DFT results

DFT-r2SCAN run on rhombohedral TaNi2YO6 (R3) (remark: doubtful) finished: hole effective mass (harmonic mean over directions) = 3.856 m_e
PBE0-1/3+SOC run on SiSb4Se7 (P-3m1), on the lattice of SiBi4Se7 finished: computed bandgap energy = 1.2 eV
mBEEF run on trigonal Sn2PbS3 (P-3m1), lattice fixed to that of PbSn2Se3 finished: computed E_g (direct) = 0.488 eV
vdW-DF2 run on In3S4 (C2/m) finished: near-Fermi-level density of states (DOS, window half-width ≈ 0.2 eV) = 0.190 states/eV per atom
PET-OMat-S (machine-learned potential) run on tetragonal NiMo2 (I4/mcm) finished: elastic constant C44 = 86.55 GPa, Hill-averaged Poisson ratio = 0.357, polycrystalline longitudinal sound velocity = 5.753 km/s, transverse wave speed c_T in a polycrystalline solid = 2.715 km/s, elastic-constant Debye temperature T_D = 376.2 K
DFT-PBEsol run on tetragonal TiCo2Mo (P4/mmm), under 10 GPa pressure finished: mean atomic volume = 12 Å³/atom
HISS run on orthorhombic AuPd3Fe (Cmcm), lattice fixed to that of FePd3Cu (remark: doubtful: it relaxed to a cell whose proportions differ from the given one's by over 8%) finished: net spin moment = 0.8 Bohr magnetons per atom
rVV10 run on triclinic C4H5N3O5 (P-1) finished: formation energy from the elements = -0.5 eV per atom
DFT-r2SCAN run on ilmenite NiTiO3 (R-3) finished: largest local magnetic moment (spin contribution) = 1.625 μB [observed: ordered moment 2.3 μB (for Ni, neutron diffraction)]
HSE12 run on tetragonal P2O2Te (I4/mmm) finished: mean atomic volume = 14 Å³/atom
HSE06+D3(BJ) run on triclinic C14H14N4O4 (P-1), biaxial ε_∥ = -1.5%, (001) plane finished: computed bandgap energy = 3.2 eV
DFT-PBEsol run on triclinic NaSbV4O12 (P-1), biaxial ε_∥ = +2%, (001) plane finished: maximum first-shell Sb–neighbour separation r_max = 2.297 Å, strain perpendicular to the (001) plane = -0.719 %
r²SCAN+rVV10 run on PtVMoS6 (Cm), at 4 GPa finished: maximum first-shell S–neighbour separation r_max = 2.491 Å, (V − V_0)/V_0 = -6.584 %
DFT-r2SCAN run on tetragonal Nb3Si2 (P4/mbm) finished: mean atomic volume = 16 Å³/atom
DFT-PBEsol run on V4PbC2As (P-6m2) finished: elastic constant C33 = 281.1 GPa, elastic constant C44 = 94.57 GPa, Hill-averaged Poisson ratio = 0.275, polycrystalline longitudinal sound velocity = 5.999 km/s, transverse wave speed c_T in a polycrystalline solid = 3.341 km/s, elastic-constant Debye temperature T_D = 475.5 K
PET-OMat-S (machine-learned potential) run on trigonal ordered Hf0.5Zr0.5SiC2 (P3m1) finished: B_0 = 159 GPa
DFT-r2SCAN run on HfPd2In (P4/mmm), +1.5% uniaxial strain along [100], other dimensions held (remark: without LO-TO splitting) finished: maximum zone-center phonon frequency (no LO-TO splitting) = 161 cm⁻¹
r²SCAN+D4 run on Sb4TeSe3Cl4 (P3m1) finished: computed E_g (direct) = 1.241 eV
BEEF-vdW run on tetragonal Cu2ZnMnTe4 (P-42m) (remark: not the ground state) finished: near-Fermi-level density of states (DOS, window half-width ≈ 0.4 eV) = 0.548 states/eV per atom, largest local magnetic moment (spin contribution) = 3.712 μB
revTPSS run on monoclinic Ge6S2SeTe3 (C2/m) finished: computed bandgap energy = 0.2 eV
DFT (LDA) run on tetragonal ordered Si0.75Ge0.25S2 (I-42m) finished: electron band mass = 0.52 m_e
DFT-PBEsol run on Rb2K2ZnP2 (R-3m) finished: Voigt–Reuss–Hill shear modulus = 8.53 GPa, isotropic Young's modulus in the Voigt–Reuss–Hill (VRH) scheme = 21.92 GPa, elastic constant C11 = 30.44 GPa, elastic constant C12 = 11.45 GPa, elastic constant C13 = 6.60 GPa
rev-vdW-DF2 run on rhombohedral graphite (C) (R-3m), +2.4% uniaxial strain along [1-100] finished: average lateral strain = -0.130 %
PBEsol+D3(BJ) run on monoclinic ordered CsI1.5Br0.5 (C2/m) (remark: doubtful) finished: hole effective mass (harmonic mean over directions) = 1.760 m_e
DFT-r2SCAN run on rhombohedral CoRu3Sc2 (R-3m), +1% uniaxial deformation along [0001] finished: net spin moment = 0.1 Bohr magnetons per atom
DFT (LDA) run on trigonal NiPd2Si2 (P3m1) finished: near-Fermi-level density of states (DOS, window half-width ≈ 0.2 eV) = 0.674 states/eV per atom
WC run on rhombohedral ZnBaGe2O6 (R-3) finished: elastic constant C33 = 192.2 GPa, elastic constant C44 = 20.52 GPa, Hill-averaged Poisson ratio = 0.307, polycrystalline longitudinal sound velocity = 5.752 km/s, transverse wave speed c_T in a polycrystalline solid = 3.036 km/s, elastic-constant Debye temperature T_D = 415.8 K
PET-OMAD-S (machine-learned potential) run on orthorhombic ZnAuBa (Cmcm) finished: mean atomic volume = 27 Å³/atom
PET-OMat-S (machine-learned potential) run on orthorhombic Ti2HfBa3O9 (Amm2), biaxial ε_∥ = -0.75%, (010) plane finished: mean atomic volume = 14 Å³/atom
MS-B86bl run on SrCrF6 (Fm-3m) finished: formation energy from the elements = -2.9 eV per atom
DFT-PBEsol run on hexagonal Zr6SiAs2 (P-62m) finished: mean atomic volume = 19 Å³/atom
MACE-MPA-0 (machine-learned potential) run on Pd6In2BiSb (P-6m2) (remark: without LO-TO splitting) finished: maximum zone-center phonon frequency (no LO-TO splitting) = 189 cm⁻¹